DFT results

NaLi2Ag2F5 [Imm2, No. 44] by DFT (PBE) -> ρ_calc 4.508 g/cm^3, average nearest-neighbour interatomic distance 2.187 Å, a 3.155 Å, lattice constant b 4.804 Å, c-axis length 16.89 Å, mean interatomic distance between sodium and its 6 nearest neighbouring atoms 2.354 Å
BiSbSe3 (100) surface [Pnma, No. 62], 5.8 Å film by DFT (r2SCAN) (remark: doubtful: it includes the strain energy of another functional's geometry) -> γ_surf 0.08 J/m^2
TaMoCN (11-20) surface [P3m1, No. 156], 8.8 Å film by r2SCAN+SOC -> work function Φ 3.90 eV
beta-brass (CuZn) [Pm-3m, No. 221], lithium substituting for zinc (LiZn), 1 in 16 by DFT (r2SCAN) -> ΔE_sub 0.02 eV
NiAu (001) surface [C2/m, No. 12], 12.9 Å film by EAM (force field) -> γ_surf 1.33 J/m^2
CoGa2O4 [I41/amd], Al substituting for Co, 1 in 4 by DFT (r2SCAN) (remark: doubtful: the moment doesn't fit the electron count, so bands are partly filled on this k-mesh) -> net spin magnetisation per cell 2.952 μ_B, largest local magnetic moment (spin contribution) 2.539 μ_B
PtIn2 [Fm-3m, No. 225], neutral vacancy on the indium sublattice (VIn), 24-atom cell by DFT (PBEsol) -> average outward displacement of the defect's nearest neighbors 0.077 Å, displacement d_max of the most displaced host atom 0.111 Å
ordered AlAs0.25Sb0.75 [P-43m, No. 215] by DFT (r2SCAN) -> electron effective mass m* 0.18 m0
Ga3AsN2 [Cmc21, No. 36], neutral fluorine in an interstitial position (F_i), 36-atom cell, from the pure elements by SevenNet-0+D3(BJ) (machine-learned potential) -> defect formation energy -2.57 eV
CaCd2As2 (11-20) surface [P-3m1, No. 164], 6.6 Å film by PET-MAD-S 1.6+D3(BJ) (machine-learned potential) -> γ_surf 0.96 J/m^2
ordered GaP0.6As0.4 [Cm, No. 8], neutral vacancy on the arsenic sublattice (VAs) (site 2 of 2), 30-atom cell by PBEsol+D3(BJ) -> calculated ε(lowest unoccupied) − ε(highest occupied) 0.000 eV
Ba4GeBr4 [P-43m, No. 215], sulfur substituting for bromine (SBr) (site 2 of 2), 25% S by DFT (r2SCAN) -> net spin magnetisation per cell 1 μ_B, largest local magnetic moment (spin contribution) 0.283 μ_B
ZnAl2Se4 [I-4], Ge substituting for Al (site 1 of 2), 1 in 10 by WC (remark: doubtful: it includes the strain energy of another functional's geometry) -> ΔE_sub 2.37 eV
Al2O3 (11-20) surface [R-3, No. 148], 7.3 Å film by HSE06@PBE -> calculated direct gap Eg,dir 5.265 eV [observed: bulk Al2O3 (α, R-3c): band gap 8.8 eV (direct)]
zinc-blende SiGe [F-43m], neutral H interstitial, 54-atom cell by DFT (PBE) -> displacement d_max of the most displaced host atom 0.474 Å
alpha-quartz SiO2 [P3221], (0001) surface, 7.3 Å film by DFT (r2SCAN) -> electron affinity χ 4.45 eV [observed: SiO2 (amorphous): electron affinity 0.9 eV (300 K, approximate)]
Na4BrF3 [Pm-3m, No. 221] by PET-MAD-S 1.6 (machine-learned potential) -> atomic volume 16.8 Å³ per atom
C54 TiSi2 (001) surface [Fddd, No. 70], 10.6 Å film by DFT (PBE) -> average DOS within approximately ±0.2 eV of the Fermi level 0.567 states/eV per atom
GeCSi6 [R3] by DFT (PBE) -> atomic volume 16.1 Å³ per atom
YCoGa5 [P4/mmm, No. 123], neutral vacancy on the gallium sublattice (VGa) (12-fold site), 28-atom cell, from the pure elements by DFT (PBE) -> defect formation energy 1.18 eV
TaNbAl6 [C2/m], Fe substituting for Al (next to 8 Al, 2 Nb and 2 Ta), 1 in 18 by DFT (PBE) -> average DOS within approximately ±0.4 eV of the Fermi level 0.315 states/eV per atom, electron spin polarization in an energy window around EF -19.94 %, net spin magnetisation per cell 3.658 μ_B, largest local magnetic moment (spin contribution) 2.854 μ_B
CsCl-type MnPd (110) surface, 17.4 Å film by DFT-LDA (remark: not the ground state) -> average DOS within approximately ±0.2 eV of the Fermi level 0.577 states/eV per atom, electron spin polarization in an energy window around EF -45.14 %, largest local magnetic moment (spin contribution) 3.925 μ_B
PtNi3Si8 [P4/mmm, No. 123], palladium substituting for nickel (PdNi) (site 1 of 2), 1 in 6 by DFT (PBE) -> a 3.972 Å, c-axis length 11.05 Å, average distance from the impurity site to the 8 nearest atoms 2.489 Å, relative variation of the volume per atom 2.572 %
Co4Ni3Cu5 [Pmm2, No. 25] by DFT-LDA -> magnetization M 0.66 μ_B/atom